O vacancy with added 2 H near the interface of amorphous SiO2 on amorphous InGaZnO4 (model 2), depth in a-SiO2 = 0.4 Å, relative to interface 1 | r2SCAN (remark: one site in one model; includes a wider rearrangement of the stack; the passivant doesn't stay bonded at the defect; an unsure charge correction; its depth differs with its charge; not checked against measurements) | binding energy (positive if bound) relative to 2 separate atoms of interstitial H 5.0 Å into the amorphous SiO2 (Fermi level at the VBM of amorphous InGaZnO4): 1.39 eV